DFT results

r2SCAN+rVV10 gives orthorhombic VSbSe₃ (space group Pnma) (at 300 K) a median heat-carrier speed in the least thermally conductive direction of 1.3 km/s and a median lifetime of the phonons responsible for heat conduction along the hardest heat-flow direction of 30 ps.